LAK predicts that an In-on-Mo substitution in TaMoN (P4/nmm, #129) (1 out of 8) (remark: doubtful: it includes the strain energy of another functional's geometry) has a substitution energy of 2.5 eV.

r2SCAN+SOC gives an Ir-on-Pt substitution in RhPt$_{3}$Al$_{4}$ (R3, #146) (1 out of 12) (remark: doubtful: it includes the strain energy of another functional's geometry) a substitution energy of 0.5 eV.

DFT-HSE06 gives S substituting for O (next to 1 V) in CaV2O5 (Pmmn) (1 in 20) (remark: not the ground state) a substitution energy of 3.2 eV.

PET-OMAD-S (machine-learned potential) gives Sn substituting for Sb in Sc4C2SbP (P-6m2) (1 in 4) a substitution energy of 0.3 eV.

DFT-HSE06 predicts that a Ge-on-Ga substitution in Zr$_{2}$GaC (R3m, #160) (1 out of 7) has a substitution energy of -0.4 eV.

DFT-HSE06 predicts that Cd substituting for In in Ti3Ir4In (P4/mmm) (1 in 4) (remark: doubtful: it includes the strain energy of another functional's geometry) has a substitution energy of 0.6 eV.

DFT-r2SCAN gives an Au-on-Zn substitution in Ba$_{3}$Pd$_{4}$Zn$_{4}$ (I$\bar{4}$2m, #121) (1 out of 12) a substitution energy of -0.4 eV.

rev-vdW-DF2 gives Ni substituting for Ga in β-GaSe (P63/mmc) (1 in 16) (remark: doubtful: it includes the strain energy of another functional's geometry) a substitution energy of 1.7 eV.

DFT-PBEsol predicts that a Cd-on-Mg substitution in MgLa$_{2}$Y (C2/m, #12) (1 out of 8) has a substitution energy of -0.5 eV.

DFT-PBEsol gives a Pb-on-Si substitution (site 3 of 3) in Fe$_{11}$Si$_{5}$ (Pm$\bar{3}$m, #221) (1 out of 10) a substitution energy of 4.5 eV.

DFT-PBEsol gives Pd substituting for Ge in ZrGeO4 (I41/a) (1 in 4) a substitution energy of 5.4 eV.

DFT-HSE06 gives As substituting for Sn in L12 Pd3Sn (Pm-3m) (1 in 8) (remark: doubtful: it includes the strain energy of another functional's geometry) a substitution energy of 1.4 eV.